First-principles data

Within HSE06-D3(BJ)//r2SCAN+rVV10, the reaction O-H* + Ti(OEt)4 → O-Ti(OEt)3* + EtOH (first ligand exchange) on SiO2(101) (α-cristobalite, 4.9 single silanols/nm²) (1.63 nm² supercell) is found to have a calculated thin-slab band gap including surface states before the reaction of 7.75 eV, an E_HOMO − E_vac of the slab before the reaction step of -9.20 eV, a lowest unoccupied orbital energy of the unreacted slab on the vacuum scale of -1.44 eV, a calculated electronic gap of the thin slab model with its surface states in the TS structure of 5.53 eV, a calculated thin-slab band gap including surface states after the reaction and removal of any gaseous product of 5.44 eV and a slab HOMO energy vs. vacuum after reaction (any gas-phase product removed) of -7.54 eV.